Computed values

## α-CaF2, Ca-site Na
r2SCAN with HSE06 band edges results
remark: a further charge may be stable; this method missed its lab check
highest stable charge state: 0.00 e
lowest stable charge state q: -1 e

## bromellite (BeO), O-site F
r2SCAN with HSE06 band edges results
remark: the carriers may be the host's own; a further charge may be stable; this method missed its lab check
highest stable charge state: 1 e
lowest stable charge state q: -1 e